According to HSE06, Os on Ga's site in InGaZnO4 (P2/m) (Ga and Zn ordered in rows, charge +2, spin 1/2, about Cs symmetry, nucleus: Os with 5 O at 1.82 to 2.06 Å, part of the defect and with the most spin) (remark: transition-metal guests' couplings missed their lab check; much of the isotropic part may be the PAW potential's error; the PAW potential made test molecules' isotropic parts too large; the orbital term is left out, and may be large; the isotropic part lacks core polarization; in a test radical the isotropic part was over 25% off the all-electron value) has a principal value of A(¹⁸⁹Os) with the smallest absolute value of -249 MHz, an osmium-189 hyperfine tensor eigenvalue with the second-largest absolute value of -250 MHz and a ¹⁸⁹Os HFC tensor eigenvalue with the largest absolute value of -499 MHz.